Computed values

N12 gives the (010) surface of Sc2S3 (C2/c) (16.3 Å film) a VBM depth below vacuum of 5.54 eV. DFT-r2SCAN predicts that the (1 0 0) face of ordered CdSn0.5Si0.5As2 (I-4) (12.0 Å film) has an E_vac − E_CBM of 4.00 eV. DFT (LDA) predicts that the (010) surface of Pb3SnSe2Te2 (Cm) (8.8 Å film) (remark: doubtful: it includes the strain energy of another functional's geometry) has a γ_surf of 0.40 J/m^2. DFT-HSE06 predicts that Ge substituting for Si in Ti3SiN2 (P63/mmc) (1 in 8) has an electronic DOS in a window of about ±0.4 eV centered on the Fermi energy of 0.285 states/eV per atom. DFT-r2SCAN predicts that a neutral Pt vacancy (next to 4 Mo and 8 Pt) in MgMoPt6 (P4/mmm) (32-atom cell, from the pure elements) has a defect formation enthalpy ΔH_f of 1.57 eV. DFT-HSE06 gives the (0001) face of ilmenite-type Cl3MnNa (12.3 Å film) an E_vac − E_CBM of 2.92 eV. DFT-HSE06 gives the (1 0 0) face of Ga2LaPdPt (P4/nmm) (6.5 Å film) a calculated band gap of 0.00 eV. DFT-PBEsol predicts that the (1 1 0) face of CoGa2Ru (Fm-3m) (4.1 Å film) has a calculated band gap of 0.00 eV. rev-vdW-DF2 predicts that ordered Sn0.5Si1.5S3 (R3) has an orientationally averaged effective hole mass (harmonic average) of 0.715 m₀. DFT-r2SCAN gives V substituting for Ti (next to 8 Rh and 4 Ti) in Ti3IrRh2 (P4/mmm) (1 in 12) an electronic DOS in a window of about ±0.4 eV centered on the Fermi energy of 0.894 states/eV per atom, a near-E_F spin polarization of 5.47 % and a largest atomic spin magnetic moment of 1.947 μ_B. DFT-r2SCAN gives the (10-10) face of Pd5Zn (P-62m) (12.3 Å film) a mean distance to the closest neighbouring atom of 2.666 Å, a distance between the top and bottom atomic planes of the slab of 10.91 Å and a shortest interatomic contact of 2.603 Å. r²SCAN+D3(BJ)+SOC predicts that a nanosheet of I2Mg (P3m1) (2 layers) has an average electron effective mass of 0.40 m₀. DFT-PBEsol gives a neutral vacant Ag site (site 4 of 4) in Ag9GaIn2 (P4/mmm) (24-atom cell, from the pure elements) a defect formation enthalpy ΔH_f of 0.70 eV. DFT-HSE06 predicts that the (1 1 0) face of Mo4NiTa5 (P4/mmm) (4.5 Å film) has an E_vac − E_F of 4.54 eV. r²SCAN+D4 predicts that a neutral vacant Zn site (next to 4 S) in CdS2SeZn2 (R3m) (24-atom cell, from the pure elements) has a defect formation enthalpy ΔH_f of 4.10 eV. r²SCAN+SOC gives Sn substituting for Mg in MgTi3C (Pm-3m) (1 in 8) (remark: doubtful: it includes the strain energy of another functional's geometry) a substitution energy of -1.83 eV. r²SCAN+SOC predicts that a neutral Pt vacancy (site 1 of 3) in Ca2Pt4AgGa3 (P-4m2) (30-atom cell, from the pure elements) has a defect formation enthalpy ΔH_f of 1.92 eV. PET-MAD-S 1.6 (machine-learned potential) gives As12Be3GeSi5Zn3 (P1) a cell volume per atom of 20.4 Å^3/atom. SevenNet-0 (machine-learned potential) predicts that Fe4GaTi5 (P4/mmm) has a cell volume per atom of 13.6 Å^3/atom. r²SCAN+D3(BJ) predicts that a neutral vacant Sr site (6-fold site) in HfO6Sr4 (R-3c) (44-atom cell) has a total spin moment per cell of 2 μ_B and a largest atomic spin magnetic moment of 0.250 μ_B. DFT-HSE06 predicts that O-site S (site 7 of 7) in GeLa2O9Zr2 (C2/m) (1 in 18) (remark: doubtful: it includes the strain energy of another functional's geometry) has a substitution energy of 2.89 eV. DFT-HSE06 gives a neutral vacant O site (site 3 of 5) in AlLu2NbO7 (Cm) (33-atom cell) a mean outward relaxation of the nearest neighbours around the defect of -0.266 Å and a largest host-atom relaxation distance of 0.356 Å. DFT-PBEsol predicts that the (1 1 0) face of AlFe2Si (P4/mmm) (11.8 Å film) has an electronic DOS in a window of about ±0.2 eV centered on the Fermi energy of 0.875 states/eV per atom, a near-E_F spin polarization of -44.37 % and a largest atomic spin magnetic moment of 1.391 μ_B. DFT-r2SCAN gives Si-site Al in SrSi2-type BaSi2 (1 in 32) a substitution energy of 0.30 eV.